Simulation summary

formula, space group, functional, result
AgMg2, I4/mmm, r²SCAN, d_NN(Mg–Ag) 2.85 angstrom
In2PdYb, Cmcm, r²SCAN, d_NN(Pd–In) 2.76 angstrom; d_NN(Yb–Pd) 2.94 angstrom
Y8Si3PS4, R-3m, r²SCAN, d_NN(Y–P) 2.82 angstrom; d_NN(Y–Si) 2.82 angstrom; d_NN(Y–S) 2.86 angstrom
Sr3SbAs, P2_1/c, r2SCAN+rVV10, d_NN(Sr–As) 3.04 angstrom; d_NN(Sr–Sb) 3.33 angstrom
Fe3Y2B6, Cmmm, r²SCAN, nearest-neighbour B–B distance 1.75 angstrom; d_NN(Fe–B) 2.18 angstrom; d_NN(Y–B) 2.73 angstrom
Cu3Ca2Ra2Tl2O10, Imm2, r²SCAN, d_NN(Cu–O) 1.93 angstrom; d_NN(Tl–O) 2.01 angstrom; d_NN(Ca–O) 2.46 angstrom; d_NN(Ra–O) 2.83 angstrom
TiCuNaSeS2, Cmcm, r²SCAN, d_NN(Cu–S) 2.23 angstrom; d_NN(Cu–Se) 2.38 angstrom; d_NN(Ti–S) 2.47 angstrom; d_NN(Na–Se) 2.99 angstrom
InPd5Mg6, Immm, r²SCAN, d_NN(Mg–Pd) 2.69 angstrom; d_NN(Mg–In) 2.88 angstrom
Sc4GaSnN, Cmcm, r²SCAN, d_NN(Sc–N) 2.16 angstrom; d_NN(Sc–Ga) 2.95 angstrom; d_NN(Sc–Sn) 2.95 angstrom
SnBi3Cs3S8, R-3m, r2SCAN+rVV10, d_NN(Sn–S) 2.61 angstrom; d_NN(Bi–S) 2.82 angstrom; d_NN(Cs–S) 3.45 angstrom
HgLi2P4O12, P2_1/c, r²SCAN, d_NN(P–O) 1.49 angstrom; d_NN(Li–O) 1.97 angstrom; d_NN(Hg–O) 2.12 angstrom
K2EuMgSb2, Pmc21, r2SCAN+rVV10, d_NN(Mg–Sb) 2.90 angstrom; d_NN(Eu–Sb) 3.27 angstrom; d_NN(K–Sb) 3.38 angstrom